crystal  space group  method  remark  heat of formation [eV/atom]
FeNi2Al3  P4/mmm  PET-OMat-S (machine-learned potential)  -  -0.56
Ti3Ag2  I4/mmm  optB86b-vdW  -  -0.02
Pd₃Ge  Fm3̄m  RPA@r2SCAN  -  -0.34
WRuCu  I4mm  AM05  -  0.20
LaY₅Bi₆  C2/m  PET-OMAD-S (machine-learned potential)  -  -0.95
Sr2Mg5Si3  P4mm  DFT (PBEsol)  -  -0.29
RuPt₄Ni₃Si₄  Pm  DFT (r2SCAN)  -  -0.61
TiSn₃SSe₇  P3m1  DFT (LDA)  doubtful: it includes the strain energy of another functional's geometry  -0.55
Nb₂TaVPb₄Sb₄  I4mm  DFT (r2SCAN)  -  0.21
Pb3TaTi2O9  P-3m1  DFT (PBEsol)  -  -2.33
RuAgCu₂  P2/m  optB86b-vdW  -  0.33
Fe2CoNiB4  Amm2  DFT (r2SCAN)  doubtful: it includes the strain energy of another functional's geometry  -0.25
HfTiPt2Cu2In2  I-4  MACE-MPA-0 (machine-learned potential)  -  -0.43
Ca₂Rh  Pnma  optB88-vdW  -  -0.48
SrZn₂PbTe₄  P2/m  WC  -  -0.57
InBi2Se4  Pbam  AM05  doubtful: it includes the strain energy of another functional's geometry  -0.35
HfMoCN  P3m1  MACE-MPA-0 (machine-learned potential)  -  -0.42
NbRe  Cmmm  MACE-MPA-0 (machine-learned potential)  -  -0.14
AuZnGa₂  Cmcm  DFT (r2SCAN)  -  -0.10
Nb₄ZrSTe₉  Cm  DFT (LDA)  doubtful: it includes the strain energy of another functional's geometry  -0.59
ZrMo₂Se₈  P3̄m1  rev-vdW-DF2  -  -0.23
Sr3SnH2  Cmcm  PET-OMat-S (machine-learned potential)  -  -0.59
VTe₅  Cmcm  rVV10  -  -0.06
Ga₅InN₆  Pmm2  DFT (LDA)  doubtful: it includes the strain energy of another functional's geometry  -0.60